## rhombohedral Al3B2As4Sb (space group R3m)
PET-MAD-S 1.6 (machine-learned potential) results
C44: 41.94 GPa
ν (Hill average): 0.253
H_V (empirical estimate): 6.968 GPa
longitudinal wave velocity of the polycrystalline aggregate: 5.696 km s⁻¹
isotropic aggregate V_S: 3.275 km s⁻¹
θ_D^el: 397.4 K

## Hg5MgS4Te2 (space group P3m1)
r2SCAN results
C44: 11.67 GPa
ν (Hill average): 0.371
longitudinal wave velocity of the polycrystalline aggregate: 3.154 km s⁻¹
isotropic aggregate V_S: 1.428 km s⁻¹
θ_D^el: 157.1 K

## tetragonal Y4Ga2O (yttrium gallium oxide) (space group I4/mmm)
MACE-MPA-0 (machine-learned potential) results
C44: 30.40 GPa
ν (Hill average): 0.275
longitudinal wave velocity of the polycrystalline aggregate: 4.798 km s⁻¹
isotropic aggregate V_S: 2.672 km s⁻¹
θ_D^el: 310.8 K

## tetragonal Sr-Mg-Zr-Pt compound SrMgZrPt2 (space group I-4m2)
MACE-MPA-0 (machine-learned potential) results
C44: 21.20 GPa
ν (Hill average): 0.343
longitudinal wave velocity of the polycrystalline aggregate: 3.441 km s⁻¹
isotropic aggregate V_S: 1.681 km s⁻¹
θ_D^el: 196.4 K